DFT results

crystal  space group  system  functional  remark  result
hexagonal C1 Sc1 Te1 Y1  P6_3mc, no. 186  lattice parameters set to YScCSe values  r2SCAN+rVV10+SOC  -  near-Fermi-level density of states (DOS, window half-width ≈ 0.2 eV) 0.141 states/eV per atom
monoclinic Cd2 In3 V1 Zn1  C2/m, no. 12  -  HSE12  -  near-Fermi-level density of states (DOS, window half-width ≈ 0.2 eV) 0.266 states/eV per atom
rhombohedral Fe2 Sn4 Zn1  R-3m, no. 166  -  GGA-PBEsol  not the ground state  near-Fermi-level density of states (DOS, window half-width ≈ 0.2 eV) 0.935 states/eV per atom; spin polarisation near the Fermi level -53.68 %; maximum local spin moment 1.127 Bohr magnetons
orthorhombic Bi1 Pt1 Se1  Pmn2_1, no. 31  +2.25% [001]/[100] shear strain  BEEF-vdW  -  near-Fermi-level density of states (DOS, window half-width ≈ 0.2 eV) 0.552 states/eV per atom; strain energy 0.802 meV/atom; shear stress component 0.448 GPa
Sc2IrCo  P4/mmm  -  PBEsol+SOC  -  near-Fermi-level density of states (DOS, window half-width ≈ 0.2 eV) 0.376 states/eV per atom; maximum local spin moment 0.415 Bohr magnetons; maximum absolute m_orb over all atomic sites 0.012 Bohr magnetons
cubic Ag1 Zn5  F-43m, no. 216  -  LAK  -  near-Fermi-level density of states (DOS, window half-width ≈ 0.2 eV) 0.262 states/eV per atom
rhombohedral ordered ZnS0.2Te0.8  R-3m, no. 166  -  MS2  doubtful  near-Fermi-level density of states (DOS, window half-width ≈ 0.2 eV) 0.343 states/eV per atom
tetragonal Ag1 Ca1 Co1 Si2  I-4m2, no. 119  lattice parameters set to CaCoCuSi2 values  WC  -  near-Fermi-level density of states (DOS, window half-width ≈ 0.2 eV) 0.679 states/eV per atom; spin polarisation near the Fermi level -5.85 %; maximum local spin moment 0.386 Bohr magnetons